Computed values

AgH2As3O9 in P-1, No. 2 | r2SCAN+rVV10 | net magnetization 0.00 μB/atom
SrMg2Sb2 (strontium magnesium antimonide) in P-3m1, No. 164 | derived from HSE06, and from the study of doping limits (r2SCAN, against HSE06's band edges) | energy difference between the n-type and p-type doping limits 2.13 eV
delta-NiIn in Pm-3m | r2SCAN | modulus of rigidity 46 GPa | Young's modulus E 125 GPa
Co2MnGe (cobalt manganese germanide) in Fm-3m, No. 225, transition: Curie | r2SCAN linear response | mean-field Curie temperature from linear-response theory 1327 K | Curie-Weiss temperature from linear response 1122 K | linear-response magnon bandwidth W 660 meV | spin stiffness D from linear-response theory 717 meV Å²; vs observed: Co2MnGe (Fm-3m): spin-wave stiffness = 380 meV Å² (film, 298 K, Brillouin light scattering)
CaY2BeO5 (calcium yttrium beryllium oxide) in Pna21, No. 33 | DD-r2SCANH with spin-orbit coupling | bandgap difference (lowest direct − fundamental, DD-r2SCANH) 0.00 eV
CaInBr3 in Cmcm | r2SCAN+rVV10 | average volume per atom 31.7 Å³/atom
Ag2HgSnTe4 (silver mercury tin telluride) in I-42m, No. 121 | r2SCAN+rVV10 | D_calc 6.51 g/cm^3 | energy above the convex hull of competing phases 20 meV/atom | cohesive energy 2.71 eV per atom
Ni7Rh3 in C2/m | r2SCAN | modulus of rigidity 104 GPa | Young's modulus E 270 GPa